DFT results

Calculations on Co₆Ta₂B (space group Fm3̄m) with PBEsol+DMFT yield a max. long-lived d moment (PM state) of 0.166 Bohr magnetons and a largest instantaneous d-shell moment m_inst of 1.423 Bohr magnetons.
With r2SCAN+rVV10, we obtain for a Ni₂Ta₃(110) slab (space group I4/mmm) (thickness t = 6.7 Å) a surface energy γ of 2.94 J m-2.
With GGA-PBEsol, we obtain for an AlAg₂(001) slab (space group C2/c) (thickness t = 11.5 Å) a surface energy γ of 0.98 J m-2.
Calculations on Pt substituting for Au in AuCu4Sn3 (space group Pmm2) (1 in 4) with vdW-DF-cx (remark: doubtful: it includes the strain energy of another functional's geometry) yield a substitution energy E_sub of 0.15 eV.
With HSE, we obtain for Sb substituting for Sn in Ti5Ga2Sn (space group Fmmm) (1 in 4) a density of states N(E) averaged over approximately EF ± 0.4 eV of 0.727 states/eV per atom.
Calculations on Ti₂Hf₂P₅ (space group C2/m) with PET-MAD-S 1.6 (machine-learned potential) yield a formation energy per atom of -1.16 eV per atom.
With r²SCAN, we obtain for bismuth at the tellurium position in HgCd₂S₂Te (space group I4̄m2) (substituted fraction x = 1/5) a lattice parameter a of 4.307 Å, a lattice constant c of 18.65 Å, an avg. dopant–NN distance (4 neighbors) of 2.853 Å and a volumetric strain based on volume per atom of 0.706 %.
With vdW-DF-C09, we obtain for the (100) surface of CoPt2Cu (space group I4/mmm) (3.8 Å film) a total magnetic moment per atom of 0.70 μB per atom.
Calculations on GaAg₂Au₂ (space group C2/c) with HSE yield a density of states N(E) averaged over approximately EF ± 0.4 eV of 0.261 states/eV per atom.
Calculations on ordered Cd₀.₅Zn₁.₅SiO₄ (space group Imm2) with DFT-LDA yield a theoretical widest gap in the density of states around EF of 1.571 eV and a theoretical energy gap between occupied and unoccupied states of 1.571 eV.
With DFT-LDA, we obtain for a neutral silver antisite on the manganese site in InMnAgTe₃ (space group P1) (supercell size: 36 atoms) (remark: doubtful: the moment doesn't fit the electron count, so bands are partly filled on this k-mesh) a total spin moment per cell of 4.354 Bohr magnetons and a maximum spin magnetic moment on a single atom of 4.588 Bohr magnetons.
With DFT-LDA, we obtain for germanium at the carbon position in Y₂CI₂ (space group R3̄m) (substituted fraction x = 1/7) (remark: doubtful: it includes the strain energy of another functional's geometry) a substitution energy E_sub of -0.62 eV.
With r²SCAN, we obtain for an AuTlI₆(010) slab (space group C2/m) (thickness t = 11.2 Å) a VBM depth below vacuum of 6.11 eV.
With rev-vdW-DF2, we obtain for a neutral iridium antisite on the indium site in InIr₂Sr₂Si (space group P4mm) (24-atom supercell, referenced to the pure elements) (remark: doubtful: it includes the strain energy of another functional's geometry) a formation energy of 1.12 eV.
Calculations on BiPtBaO₆ (space group P312) with r2SCAN+SOC yield a density of states N(E) averaged over approximately EF ± 0.4 eV of 0.457 states/eV per atom.
With EAM (force field), we obtain for Al₂Ta₃W₃ (space group Pmm2) a Voigt–Reuss–Hill shear modulus of 82.67 GPa, a modulus of elasticity (Hill average) of 219.6 GPa, a largest normal-mode wavenumber at the simulation cell's Brillouin-zone center of 275.6 cm-1, a VRH Poisson's ratio of 0.328, a polycrystalline longitudinal sound velocity of 4.880 km/s and a transverse wave speed cT in a polycrystalline solid of 2.469 km/s.
Calculations on an Al₃Mn₄Ta(110) slab (space group P4/mmm) (thickness t = 6.3 Å) with GGA-PBEsol yield a work function φ of 4.75 eV.
With DFT-LDA, we obtain for the (11-20) surface of In5P3As2 (space group R-3m) (5.8 Å film) a work function φ of 4.67 eV.
Calculations on C substituting for N in SrTaNO2 (space group I4cm) (1 in 8) with r2SCAN+D3(BJ)-ATM yield a substitution energy E_sub of 4.40 eV.
Calculations on cobalt at the iron position in NiFe₂B₂ (space group P4/mbm) (substituted fraction x = 1/16) with HSE (remark: doubtful: it includes the strain energy of another functional's geometry) yield a substitution energy E_sub of -0.07 eV.
Calculations on Sn₅O₆ (space group P2₁/c) with optB86b-vdW yield a theoretical widest gap in the density of states around EF of 1.530 eV and a theoretical energy gap between occupied and unoccupied states of 1.530 eV.
With DFT-LDA, we obtain for a HgLi₂SiSe₄(100) slab (space group I4̄2m) (thickness t = 14.3 Å) a VBM depth below vacuum of 4.84 eV.
Calculations on iron at the silicon position in Ni₂ZrSi₂ (space group I4/mmm) (substituted fraction x = 1/10) with GGA-PBEsol yield a density of states N(E) averaged over approximately EF ± 0.4 eV of 0.667 states/eV per atom, a spin polarisation in the vicinity of the Fermi level of -0.02 %, a total spin moment per cell of 1.196 Bohr magnetons and a maximum spin magnetic moment on a single atom of 1.332 Bohr magnetons.
With r2SCAN+SOC, we obtain for TaSi₂ (space group P3₁12) a density of states N(E) averaged over approximately EF ± 0.4 eV of 0.282 states/eV per atom.